Mo(PF3)2 on Si-terminated tetragonal MoSi2(112); rev-vdW-DF2; d_min(Mo–Si), adsorbate Mo to surface Si: 2.48 angstrom; shortest Mo_ads–Mo_surf distance: 3.30 angstrom; r(Mo–P) within the adsorbate: 2.35 angstrom; largest F-P bond length inside the adsorbate: 1.60 angstrom